- amorphous oxide with a metal composition of In:Ga:Zn = 3:1:1, O atom (bonded to 2 In and 1 Ga; 2.77 Å from the defect) at an O vacancy (charge 0; the missing O was bonded to 3 In and 1 Zn; nearest metals In at 1.8 Å, In at 2.1 Å, Zn at 2.4 Å, In at 2.4 Å and Ga at 2.9 Å): LAK on r2SCAN geometries (remark: such values missed their lab check; a learned potential made the glass) quadrupole coupling C_Q of ¹⁷O 5.10 MHz
- indium zinc oxide (amorphous, 1 In per 3 Zn), O atom (bonded to 1 In and 4 Zn; 3.29 Å from the defect) at an O vacancy (charge +2; the missing O was bonded to 4 Zn; nearest metals Zn at 1.8 Å, Zn at 1.9 Å, Zn at 2.0 Å, Zn at 2.1 Å and Zn at 3.0 Å): HSE06 on r2SCAN geometries (remark: such values missed their lab check; a learned potential made the glass) quadrupole coupling C_Q of ¹⁷O 1.81 MHz
- amorphous oxide with a metal composition of In:Ga:Zn = 4:1:1, O atom (bonded to 2 In and 1 Ga; 3.98 Å from the defect) at an O vacancy with one H 3.5 Å away (charge -1; as H on metal; the missing O was bonded to 2 In and 1 Ga; the metals nearest to the vacant site are In at 1.7 Å, In at 1.8 Å, In at 2.1 Å, In at 3.0 Å and In at 3.6 Å): DFT (r2SCAN) (remark: such values missed their lab check; a learned potential made the glass; it may ionize in a larger cell; metals trap two of the electrons, and in HSE06 such forms are almost never as stable as charge +1) quadrupole coupling C_Q of ¹⁷O 4.93 MHz, field-gradient asymmetry η 0.32
- amorphous InGaZnO4 of low density (5.24 g/cm³), O atom (bonded to 1 Ga and 3 Zn; 3.20 Å from the defect) at an O vacancy with one H 3.7 Å away (charge -1; as H on metal; the missing O was bonded to 1 In and 2 Zn; the metals nearest to the vacant site are In at 1.7 Å, Zn at 1.8 Å, Zn at 1.9 Å, Zn at 2.5 Å and Zn at 3.2 Å): HSE06 on r2SCAN geometries (remark: such values missed their lab check; a learned potential made the glass; metals trap two of the electrons, and in HSE06 such forms are almost never as stable as charge +1) quadrupole coupling C_Q of ¹⁷O -2.71 MHz
- amorphous oxide with a metal composition of In:Ga:Zn = 3:2:1, O atom (bonded to 1 In, 1 Ga and 1 Zn; 3.41 Å from the defect) at interstitial H (charge -1; as a hydroxyl; nearest metals Ga at 2.3 Å, Zn at 2.6 Å, In at 2.7 Å, Ga at 2.7 Å and Ga at 3.0 Å): DFT (r2SCAN) (remark: such values missed their lab check; a learned potential made the glass; it may ionize in a larger cell; metals trap two of the electrons, and in HSE06 such forms are almost never as stable as charge +1) quadrupole coupling C_Q of ¹⁷O 4.09 MHz, field-gradient asymmetry η 0.73
- amorphous oxide with a metal composition of In:Ga:Zn = 1:4:1, O atom (bonded to 1 In, 1 Ga and 1 Zn; 3.86 Å from the defect) at interstitial H (charge -1; as a hydroxyl; nearest metals Ga at 2.5 Å, In at 2.7 Å, In at 2.8 Å, In at 3.2 Å and Ga at 3.2 Å): HSE06 on r2SCAN geometries (remark: such values missed their lab check; a learned potential made the glass; metals trap two of the electrons, and in HSE06 such forms are almost never as stable as charge +1) quadrupole coupling C_Q of ¹⁷O 5.27 MHz
- amorphous Ga-Zn oxide (Ga:Zn = 1:5), O atom (bonded to 4 Zn; 1.51 Å from the defect) at an O vacancy holding one H (charge +1; as H on metal; the missing O was bonded to 1 Ga and 3 Zn; nearest metals Zn at 1.9 Å, Ga at 2.0 Å, Zn at 2.0 Å, Zn at 2.4 Å and Zn at 3.1 Å): HSE06 on r2SCAN geometries (remark: such values missed their lab check; a learned potential made the glass) quadrupole coupling C_Q of ¹⁷O -2.36 MHz
- amorphous In-Zn oxide (In:Zn = 1:1), O atom (bonded to 2 In and 2 Zn; 3.07 Å from the defect) at interstitial H (charge -1; as a hydroxyl; nearest metals Zn at 2.5 Å, Zn at 2.7 Å, In at 2.8 Å, In at 2.8 Å and In at 3.0 Å): HSE06 on r2SCAN geometries (remark: such values missed their lab check; a learned potential made the glass; it may ionize in a larger cell; metals trap two of the electrons, and in HSE06 such forms are almost never as stable as charge +1) quadrupole coupling C_Q of ¹⁷O -2.19 MHz
- gallium zinc oxide (amorphous, 5 Ga per 1 Zn), O atom (bonded to 3 Ga; 3.73 Å from the defect) at interstitial H (charge +1; as a hydroxyl; nearest metals Ga at 2.3 Å, Ga at 2.8 Å, Ga at 2.9 Å, Zn at 2.9 Å and Ga at 3.1 Å): DFT (r2SCAN) (remark: such values missed their lab check; a learned potential made the glass) quadrupole coupling C_Q of ¹⁷O 4.94 MHz, field-gradient asymmetry η 0.80
- gallium zinc oxide (amorphous, 1 Ga per 2 Zn), O atom (bonded to 1 Ga and 2 Zn; 3.15 Å from the defect) at interstitial H (charge -1; as H on metal; nearest metals Zn at 1.7 Å, Ga at 1.8 Å, Ga at 2.7 Å, Zn at 2.8 Å and Zn at 3.0 Å): DFT (r2SCAN) (remark: such values missed their lab check; a learned potential made the glass; usually not the lowest form at this charge; includes a lasting rearrangement of the glass) quadrupole coupling C_Q of ¹⁷O 5.37 MHz, field-gradient asymmetry η 0.34
- amorphous oxide with a metal composition of In:Ga:Zn = 5:1:6, O atom (bonded to 2 In and 2 Zn; 2.38 Å from the defect) at interstitial H (charge -1; as H on metal; nearest metals Zn at 1.6 Å, Zn at 1.9 Å, In at 2.0 Å, Zn at 2.2 Å and In at 3.4 Å): DFT (r2SCAN) (remark: such values missed their lab check; a learned potential made the glass; usually not the lowest form at this charge) quadrupole coupling C_Q of ¹⁷O -2.76 MHz, field-gradient asymmetry η 0.59
- amorphous In-Ga-Zn oxide (In:Ga:Zn = 1:3:2), O atom (bonded to 1 In, 1 Ga and 1 Zn; 3.45 Å from the defect) at an O vacancy holding one H (charge +1; as H on metal; the missing O was bonded to 2 In and 1 Ga; nearest metals In at 1.9 Å, In at 2.1 Å, Ga at 2.8 Å, Zn at 3.3 Å and Ga at 3.4 Å): LAK on r2SCAN geometries (remark: such values missed their lab check; a learned potential made the glass) quadrupole coupling C_Q of ¹⁷O 3.89 MHz